Computed values

Mg₂Zn₃S₄Se in Imm2, no. 44 by rMS-RPBEl (remark: doubtful: it includes the strain energy of another functional's geometry) -> formation energy -0.94 eV/atom
SrCaSn2O6 in Pmc21 by GGA-PBEsol -> formation energy -2.33 eV/atom
Ge₂AsPSe₂ in P1̄, no. 2 by r²SCAN (remark: doubtful: it includes the strain energy of another functional's geometry) -> formation energy -0.13 eV/atom
NbWSi₂C₄ in P3m1, no. 156 by GGA-PBEsol -> formation energy 0.13 eV/atom
MgZnSeS in Pna2₁, no. 33 by GGA-PBEsol -> formation energy -1.03 eV/atom
AuGaSSe in P6₃mc, no. 186 by LDA -> formation energy -0.11 eV/atom
OsBi₂ in Pnnm, no. 58 by GGA-PBEsol -> formation energy 0.43 eV/atom
KAlSi in P6̄m2, no. 187 by PBEsol+D3(BJ) -> formation energy 0.00 eV/atom
Sr₂Mg₃O₅ in Immm, no. 71 by GGA-PBEsol -> formation energy -2.63 eV/atom
ZnAl₂SeS₃ in Cm, no. 8 by GGA-PBEsol -> formation energy -0.96 eV/atom
WRe₃S₆Te₂ in P3m1, no. 156 by r2SCAN+rVV10 -> formation energy -0.34 eV/atom
Pb₅Sb₂OTe in P4/mmm, no. 123 by HSE -> formation energy -0.22 eV/atom
TiRu2Pt2Al3 in P4mm by GGA-PBEsol -> formation energy -0.87 eV/atom
In2AlAs2N in Imm2 by PET-OMat-S (machine-learned potential) -> formation energy -0.16 eV/atom
VMo in Pm-3m, 1 + 1 superlattice by OFR2 -> formation energy -0.13 eV/atom
Mg₂CuSn in F4̄3m, no. 216 by LDA (remark: doubtful: it includes the strain energy of another functional's geometry) -> formation energy 0.05 eV/atom
Ni₂AuSn in Fm3̄m, no. 225 by HSE -> formation energy -0.15 eV/atom
CaPdAuGa₂ in I4̄m2, no. 119 by GGA-PBEsol -> formation energy -0.63 eV/atom
Pb₄SnS₃Se₂ in Imm2, no. 44 by r²SCAN -> formation energy -0.62 eV/atom
TiNb₄CN₄ in P3m1, no. 156 by GGA-PBEsol -> formation energy -1.17 eV/atom
BaTl2Se4 in Cccm by GGA-PBEsol -> formation energy -0.74 eV/atom
CaPdN in P4₂/mmc, no. 131 by r²SCAN -> formation energy -0.63 eV/atom
BiSbF6 in Amm2 by r²SCAN -> formation energy -2.48 eV/atom
FrCsTiCl6 in F-43m by GGA-PBEsol -> formation energy -1.92 eV/atom
BaSnTe₂ in R3̄m, no. 166 by rSCAN (remark: doubtful: it includes the strain energy of another functional's geometry) -> formation energy -1.11 eV/atom
MgBeZn₄S₆ in P3m1, no. 156 by r²SCAN -> formation energy -1.11 eV/atom
ZnSn₄SeTe₄ in I4mm, no. 107 by LDA -> formation energy -0.21 eV/atom
PbSnSSe in R3m, no. 160 by SevenNet-0 (machine-learned potential) -> formation energy -0.49 eV/atom
cadmium metastannate in R3c, no. 161 by HSE (remark: doubtful: it includes the strain energy of another functional's geometry) -> formation energy -1.43 eV/atom
WRu₅N₃ in P3m1, no. 156 by vdW-DF2 -> formation energy 0.43 eV/atom
InSbF6 in C2/m by PBEsol+D3(BJ) (remark: doubtful: it includes the strain energy of another functional's geometry) -> formation energy -2.35 eV/atom
SrSc₂S₂Se₂ in Cccm, no. 66 by vdW-DF3-opt1 -> formation energy -1.84 eV/atom